{"compound": "Ir cluster with 5 atoms on Cu(100)", "system": "minimum-energy configuration found, non-reacted with the surface", "method": "DFT (PBEsol)", "remark": "the same calculation in r2SCAN+rVV10 missed its lab check; a larger cell may hold a lower, longer shape", "binding energy per atom against isolated adatoms (positive if bound) [eV]": 1.07, "energy to detach one atom as an isolated adatom [eV]": 1.25, "energy per atom relative to the bulk metal [eV]": 1.57, "binding energy per atom against free atoms (positive if bound) [eV]": 6.81}
{"compound": "Rh_6 on single-layer MoSe2", "system": "minimum-energy configuration found, non-reacted with the surface", "method": "DFT (PBEsol)", "remark": "the same calculation in r2SCAN+rVV10 missed its lab check", "binding energy per atom against isolated adatoms (positive if bound) [eV]": 0.98, "energy to detach one atom as an isolated adatom [eV]": 1.61, "energy per atom relative to the bulk metal [eV]": 2.16, "binding energy per atom against free atoms (positive if bound) [eV]": 4.52}
{"compound": "4-atom W cluster on the bare TiN(100) surface", "system": "minimum-energy configuration found, non-reacted with the surface", "method": "r2SCAN+rVV10", "remark": "this method missed its lab check", "binding energy per atom against isolated adatoms (positive if bound) [eV]": 2.42, "energy to detach one atom as an isolated adatom [eV]": 4.31, "energy per atom relative to the bulk metal [eV]": 2.66, "binding energy per atom against free atoms (positive if bound) [eV]": 5.69, "energy to split into adsorbed clusters of 2 and 2 atoms [eV]": 4.19}
{"compound": "a 6-atom Ta cluster on bare Si(100), with buckled dimers (p(2×2))", "system": "lowest form found, unreacted with the surface", "method": "rev-vdW-DF2", "remark": "the same calculation in r2SCAN+rVV10 missed its lab check; may include a change of the surface itself; an atom lies within the surface; a larger cell may hold a lower, longer shape; rests on an intact structure that is metastable against reacting with the surface; the flat form isn't level", "binding energy per atom against isolated adatoms (positive if bound) [eV]": 0.62, "energy to detach one atom as an isolated adatom [eV]": 1.45}
{"compound": "W_2 cluster on Ru(0001) with a 1/4 ML (2×2) O overlayer in hcp hollow sites", "system": "lowest-energy isomer located, incl. any surface reaction", "method": "RPBE", "remark": "the same calculation in r2SCAN+rVV10 missed its lab check; it reacts with the surface, and a lower structure may well be missing", "binding energy per atom against isolated adatoms (positive if bound) [eV]": 0.52, "energy per atom relative to the bulk metal [eV]": -0.45, "binding energy per atom against free atoms (positive if bound) [eV]": 8.11}
{"compound": "Rh_5 on low-temperature (α) cristobalite SiO2(101), 4.9 F·nm⁻²", "system": "minimum-energy configuration found, non-reacted with the surface", "method": "r2SCAN+rVV10", "remark": "this method missed its lab check; an atom lies within the surface; rests on an intact structure that is metastable against reacting with the surface", "binding energy per atom against isolated adatoms (positive if bound) [eV]": 2.03, "energy to detach one atom as an isolated adatom [eV]": 3.04}
{"compound": "Ag cluster with 3 atoms on Pt(111)", "system": "minimum-energy configuration found, non-reacted with the surface", "method": "DFT (PBEsol)", "remark": "the same calculation in r2SCAN+rVV10 missed its lab check", "binding energy per atom against isolated adatoms (positive if bound) [eV]": 0.12, "energy to detach one atom as an isolated adatom [eV]": 0.27, "energy per atom relative to the bulk metal [eV]": 0.08, "binding energy per atom against free atoms (positive if bound) [eV]": 3.01}
{"compound": "Au cluster of 2 atoms on the hydroxylated α-Al2O3(0001) surface, with 15.3 bridging OH per nm²", "system": "minimum-energy configuration found, non-reacted with the surface", "method": "r2SCAN+rVV10", "remark": "this method missed its lab check", "binding energy per atom against isolated adatoms (positive if bound) [eV]": 1.07, "energy to detach one atom as an isolated adatom [eV]": 2.14, "energy per atom relative to the bulk metal [eV]": 1.73, "binding energy per atom against free atoms (positive if bound) [eV]": 2.09}
{"compound": "supported Co_6 cluster on the θ-TaN(0001) surface with a complete NH layer in the next N positions", "system": "minimum-energy configuration found, non-reacted with the surface", "method": "DFT (PBEsol)", "remark": "the same calculation in r2SCAN+rVV10 missed its lab check; rests on an intact structure that is metastable against reacting with the surface; an idealized termination", "binding energy per atom against isolated adatoms (positive if bound) [eV]": 0.21, "energy to detach one atom as an isolated adatom [eV]": 0.26, "energy per atom relative to the bulk metal [eV]": 2.00, "binding energy per atom against free atoms (positive if bound) [eV]": 3.82, "energy to split into adsorbed clusters of 4 and 2 atoms [eV]": 0.90, "energy to split into adsorbed clusters of 3 and 3 atoms [eV]": -2.90}
{"compound": "4-atom W cluster on the bare MgO(100) surface", "system": "minimum-energy configuration found, non-reacted with the surface", "method": "DFT (PBEsol)", "remark": "the same calculation in r2SCAN+rVV10 missed its lab check; the flat form isn't level", "binding energy per atom against isolated adatoms (positive if bound) [eV]": 3.58, "energy to detach one atom as an isolated adatom [eV]": 5.23, "energy per atom relative to the bulk metal [eV]": 3.91, "binding energy per atom against free atoms (positive if bound) [eV]": 5.23, "energy to split into adsorbed clusters of 2 and 2 atoms [eV]": 5.02}
{"compound": "a 2-atom Al cluster on bare NiSi(010), in the setting Pnma, whose b is the shortest axis", "system": "lowest form found, including any reaction with the surface", "method": "r2SCAN+rVV10", "remark": "this method missed its lab check; may include a change of the surface itself; it reacts with the surface, and a lower structure may well be missing; the thin slab distorts; the surface is metastable, as it has a lower form", "binding energy per atom against isolated adatoms (positive if bound) [eV]": -0.08, "energy per atom relative to the bulk metal [eV]": -0.70, "binding energy per atom against free atoms (positive if bound) [eV]": 4.43}
{"compound": "Bi cluster with 3 atoms on Mo(110)", "system": "minimum-energy configuration found, non-reacted with the surface", "method": "r2SCAN+rVV10", "remark": "this method missed its lab check", "binding energy per atom against isolated adatoms (positive if bound) [eV]": -0.12, "energy to detach one atom as an isolated adatom [eV]": -0.21, "binding energy per atom against free atoms (positive if bound) [eV]": 4.28}
{"compound": "a 4-atom Au cluster on bare monoclinic HfO2(-111)", "system": "lowest form found, unreacted with the surface", "method": "HSE06+D3(BJ)//r2SCAN+rVV10", "remark": "the same calculation in r2SCAN+rVV10 missed its lab check; the flat form isn't level", "binding energy per atom against isolated adatoms (positive if bound) [eV]": 1.22, "binding energy per atom against free atoms (positive if bound) [eV]": 2.40, "energy to split into adsorbed clusters of 2 and 2 atoms [eV]": 0.48}
{"compound": "Ag ad-cluster of 6 atoms on Ag(111)", "system": "minimum-energy configuration found, non-reacted with the surface", "method": "RPBE", "remark": "the same calculation in r2SCAN+rVV10 missed its lab check", "binding energy per atom against isolated adatoms (positive if bound) [eV]": 0.18, "energy to detach one atom as an isolated adatom [eV]": 0.28, "energy per atom relative to the bulk metal [eV]": 0.30, "binding energy per atom against free atoms (positive if bound) [eV]": 1.72, "energy to split into adsorbed clusters of 4 and 2 atoms [eV]": 0.51, "energy to split into adsorbed clusters of 3 and 3 atoms [eV]": 0.64}
{"compound": "a 3-atom Mo cluster on bare ZrN(100)", "system": "lowest form found, unreacted with the surface", "method": "DFT (PBEsol)", "remark": "the same calculation in r2SCAN+rVV10 missed its lab check", "binding energy per atom against isolated adatoms (positive if bound) [eV]": 1.19, "energy to detach one atom as an isolated adatom [eV]": 1.61, "energy per atom relative to the bulk metal [eV]": 2.31, "binding energy per atom against free atoms (positive if bound) [eV]": 4.81}
{"compound": "a 6-atom Mn cluster on bare AlN(10-10)", "system": "lowest form found, unreacted with the surface", "method": "r2SCAN+rVV10", "remark": "this method missed its lab check; a larger cell may hold a lower, longer shape", "binding energy per atom against isolated adatoms (positive if bound) [eV]": 0.44, "energy to detach one atom as an isolated adatom [eV]": 0.09, "binding energy per atom against free atoms (positive if bound) [eV]": 2.70, "energy to split into adsorbed clusters of 4 and 2 atoms [eV]": 0.73, "energy to split into adsorbed clusters of 3 and 3 atoms [eV]": 1.52}
{"compound": "6-atom Ta cluster on bare β-Mo2N(001)", "system": "minimum-energy configuration found, non-reacted with the surface", "method": "r2SCAN+rVV10", "remark": "this method missed its lab check; a larger cell may hold a lower, longer shape; rests on an intact structure that is metastable against reacting with the surface; the slab's magnetism may be an artefact", "binding energy per atom against isolated adatoms (positive if bound) [eV]": 0.93, "energy to detach one atom as an isolated adatom [eV]": 1.24, "energy per atom relative to the bulk metal [eV]": 1.09, "binding energy per atom against free atoms (positive if bound) [eV]": 7.21, "energy to split into adsorbed clusters of 4 and 2 atoms [eV]": 1.65, "energy to split into adsorbed clusters of 3 and 3 atoms [eV]": 2.50}
{"compound": "Ru6/MoS2 monolayer, freestanding, with 1 in 16 top S atoms vacant", "system": "minimum-energy configuration found, non-reacted with the surface", "method": "HSE06+D3(BJ)//r2SCAN+rVV10", "remark": "the same calculation in r2SCAN+rVV10 missed its lab check; each separated part has a vacancy of its own", "binding energy per atom against isolated adatoms (positive if bound) [eV]": -0.87}
{"compound": "a 2-atom Al cluster on Rh(111)", "system": "lowest form found, unreacted with the surface", "method": "RPBE", "remark": "the same calculation in r2SCAN+rVV10 missed its lab check", "binding energy per atom against isolated adatoms (positive if bound) [eV]": 0.04, "energy to detach one atom as an isolated adatom [eV]": 0.09, "energy per atom relative to the bulk metal [eV]": -0.84, "binding energy per atom against free atoms (positive if bound) [eV]": 4.00}
{"compound": "adsorbed nickel cluster of 3 atoms on the clean W-terminated WC(0001) surface", "system": "minimum-energy configuration found, non-reacted with the surface", "method": "RPBE", "remark": "the same calculation in r2SCAN+rVV10 missed its lab check", "binding energy per atom against isolated adatoms (positive if bound) [eV]": 0.12, "energy to detach one atom as an isolated adatom [eV]": 0.28, "energy per atom relative to the bulk metal [eV]": -0.09, "binding energy per atom against free atoms (positive if bound) [eV]": 4.23}
{"compound": "Ti_5 on single-layer WSe2", "system": "minimum-energy configuration found, non-reacted with the surface", "method": "rev-vdW-DF2", "remark": "the same calculation in r2SCAN+rVV10 missed its lab check; rests on an intact structure that is metastable against reacting with the surface", "binding energy per atom against isolated adatoms (positive if bound) [eV]": 1.65, "energy to detach one atom as an isolated adatom [eV]": 2.07, "energy per atom relative to the bulk metal [eV]": 1.96, "binding energy per atom against free atoms (positive if bound) [eV]": 3.42, "energy to split into adsorbed clusters of 3 and 2 atoms [eV]": 2.46}
{"compound": "In cluster with 4 atoms on W(110)", "system": "minimum-energy configuration found, non-reacted with the surface", "method": "DFT (PBEsol)", "remark": "the same calculation in r2SCAN+rVV10 missed its lab check", "binding energy per atom against isolated adatoms (positive if bound) [eV]": 0.23, "energy to detach one atom as an isolated adatom [eV]": 0.39, "binding energy per atom against free atoms (positive if bound) [eV]": 3.54, "energy to split into adsorbed clusters of 2 and 2 atoms [eV]": 0.44}
{"compound": "Au_5 on single-layer WS2", "system": "minimum-energy configuration found, non-reacted with the surface", "method": "DFT (PBEsol)", "remark": "the same calculation in r2SCAN+rVV10 missed its lab check", "binding energy per atom against isolated adatoms (positive if bound) [eV]": 1.42, "energy to detach one atom as an isolated adatom [eV]": 1.51, "energy per atom relative to the bulk metal [eV]": 1.41, "binding energy per atom against free atoms (positive if bound) [eV]": 2.32, "energy to split into adsorbed clusters of 3 and 2 atoms [eV]": 1.54}